First-principles data

Q: What does r2SCAN+U give for orthorhombic aluminum vanadium oxide Al2VO5 [#63]?
A: The D_calc is 3.82 g cm⁻³ and the formation energy with respect to competing phases is 41 meV atom⁻¹.

Task: estimate the r2SCAN+U result for ilmenite-type manganese metagermanate.
Answer: enthalpy of formation -2.0 eV/atom

Task: estimate the HSE06 result for monoclinic NaLiFe2Sn4O12 [#5].
Answer: enthalpy of formation -1.6 eV/atom

Task: estimate the HSE06 result for cubic Sr3AsN [#221].
Answer: calculated band gap 1.2 eV

Q: What does r2SCAN give for orthorhombic Mg2PN3 [#36]?
A: The magnetic moment per atom is 0.0 μB per atom.

Q: What does AFQMC on cohesion (with the RPA's size correction) give for A-type scandium(III) oxide?
A: The cohesive energy from auxiliary-field quantum Monte Carlo is 6.97 eV/atom and the correlation share of E_coh is 31 %.
In experiments on Sc2O3 (Ia-3), the cohesive energy is 7.07 eV per atom (heats of formation).

Task: estimate the r2SCAN+rVV10 result for rhombohedral K2Ge(OH)6 [#148].
Answer: enthalpy of formation -1.5 eV/atom

Q: What does r2SCAN give for YFe4Ge2 [P42/mnm]?
A: The magnetic moment per atom is 1.4 μB per atom.

Task: estimate the r2SCAN with spin-orbit coupling, self-consistent result for hexagonal hafnium vanadium germanide Hf3V2Ge3 [#193].
Answer: self-consistent r2SCAN magnetocrystalline anisotropy constant K -3.853 MJ/m³ and magnetocrystalline anisotropy energy per magnetic site in r2SCAN with self-consistent spin-orbit coupling -1.622 meV

Task: estimate the r2SCAN result for a (001)-oriented tetragonal lanthanum silver niobium oxide LaAgNb2O7 surface [#119].
Answer: surface energy 0.5 J/m^2

Task: estimate the r2SCAN result for hexagonal lanthanum nickel phosphide LaNiP [#194].
Answer: D_calc 6.60 g cm⁻³, formation energy with respect to competing phases 11 meV atom⁻¹, cohesive energy (E_coh) 5.26 eV/atom and electronic DOS g(EF) 0.50 per eV per atom

Q: What does r2SCAN+rVV10 give for a (10-14)-oriented rhombohedral Ca2NI surface [#166]?
A: The surface energy is 0.5 J/m^2.